Simulation summary

We ran CHGNet 0.3.0 (machine-learned potential) on an ultrathin sheet of Si7C (remark: doubtful: the cell and its end members may not have kept one structure) and found that its energy of mixing from C and Si as such sheets is 205.1 meV/atom.